| Formula | Space group | Case | Functional | Remark | Result | observed |
|---|---|---|---|---|---|---|
| AlAg₂Li | #225 | - | optB88-vdW | - | density of states within about 0.2 eV of the Fermi level 0.277 states/eV per atom; mean Fermi velocity 12.03 10⁵ m/s; shear modulus (Hill average) 32.24 GPa; Young's modulus (Hill average) 84.56 GPa; elastic constant C11 95.04 GPa; elastic constant C12 64.51 GPa | - |
| Ti3MoSi3Ge | Pm | +1.5% biaxial strain in the (001) plane | GGA-PBEsol | - | density of states within about 0.2 eV of the Fermi level 0.663 states/eV per atom | - |
| PtMoS₄ | #187 | -1.6% uniaxial deformation along [11-20] | GGA-PBE | - | density of states within about 0.2 eV of the Fermi level 0.553 states/eV per atom | - |
| LuTe₃ (lutetium tritelluride) | - | 2D sheet, lattice parameters set to YTe₃ values | GGA-PBE | - | density of states within about 0.2 eV of the Fermi level 0.259 states/eV per atom | - |
| AgMo | #65 | +2% biaxial strain parallel to (100), zero out-of-plane strain | GGA-PBE | - | density of states within about 0.2 eV of the Fermi level 0.756 states/eV per atom; mean Fermi velocity 5.211 10⁵ m/s; energy relative to the unstrained cell 12.32 meV/atom; mean in-plane stress, positive in tension 5.954 GPa | - |
| B2 MgLa | - | - | GGA-PBE | doubtful | density of states within about 0.2 eV of the Fermi level 1.075 states/eV per atom; elastic constant C11 47.15 GPa | - |
| Ru₂Ba₂N₃F₃ | #42 | - | SCAN | - | density of states within about 0.2 eV of the Fermi level 0.166 states/eV per atom | - |
| Ga₂Pt₂TiSr | #44 | pressure: 0.5 GPa | rev-vdW-DF2 | - | density of states within about 0.2 eV of the Fermi level 0.694 states/eV per atom | - |
| A15 vanadium-gallium | - | - | GGA-PBE | - | density of states within about 0.2 eV of the Fermi level 1.803 states/eV per atom; spin polarisation near the Fermi level -2.31 %; largest spin moment on one atom 0.149 μB | - |
| Nb₂Zr₂CN₃ | #139 | pressure: 10 GPa | DFT-LDA | - | density of states within about 0.2 eV of the Fermi level 0.362 states/eV per atom | - |
| MoSnS₂Se₂ | #156 | - | r2SCAN+rVV10 | doubtful | density of states within about 0.2 eV of the Fermi level 0.199 states/eV per atom | - |
| Mo₂GeSi₃ | #38 | - | r²SCAN | - | density of states within about 0.2 eV of the Fermi level 0.073 states/eV per atom | - |
| 1T-titanium diselenide | - | - | GGA-PBE | - | density of states within about 0.2 eV of the Fermi level 0.310 states/eV per atom | - |
| PdCoFe₂ | #123 | lattice parameters set to Fe₂CoNi values | GGA-PBE | - | density of states within about 0.2 eV of the Fermi level 1.059 states/eV per atom; mean Fermi velocity 2.685 10⁵ m/s; spin polarisation near the Fermi level -76.69 %; largest spin moment on one atom 2.743 μB | - |
| bct tin | #139 | - | GGA-PBEsol | - | density of states within about 0.2 eV of the Fermi level 0.541 states/eV per atom; mean Fermi velocity 15.01 10⁵ m/s | - |
| Co₂CdSiO₆ | #164 | - | DFT-LDA | - | density of states within about 0.2 eV of the Fermi level 0.526 states/eV per atom | - |
| SbBP2 | P3m1 | - | GGA-PBE | - | density of states within about 0.2 eV of the Fermi level 0.345 states/eV per atom; mean Fermi velocity 4.308 10⁵ m/s | - |
| SnSrAu₂O₄ | #164 | +3.6% (10-10) biaxial strain | GGA-PBEsol | doubtful: the average over energy may be far from the value at the Fermi level itself, and can even change the other way | density of states within about 0.2 eV of the Fermi level 0.709 states/eV per atom | - |
| AlIn₂NSb₂ | #119 | - | GGA-PBE | - | density of states within about 0.2 eV of the Fermi level 0.334 states/eV per atom | - |
| FeCo | #221 | - | GGA-PBE | - | density of states within about 0.2 eV of the Fermi level 0.608 states/eV per atom; spin polarisation near the Fermi level -50.34 %; largest spin moment on one atom 2.937 μB | ordered moment 2.9 μB (for Fe, ordered alloy, neutron diffraction and magnetometer) |
| Hf3S2Se3Te | P3m1 | +1.2% biaxial strain in the (0001) plane | r2SCAN+D3(BJ) | doubtful | density of states within about 0.2 eV of the Fermi level 0.080 states/eV per atom | - |
| Ru₃Mo | #44 | - | GGA-PBE | - | density of states within about 0.2 eV of the Fermi level 0.852 states/eV per atom; mean Fermi velocity 4.935 10⁵ m/s | - |
| NiPtMo | #44 | - | RPBE | - | density of states within about 0.2 eV of the Fermi level 0.718 states/eV per atom; mean Fermi velocity 3.965 10⁵ m/s | - |
| AlInNSb | #160 | - | GGA-PBEsol | - | density of states within about 0.2 eV of the Fermi level 0.246 states/eV per atom | - |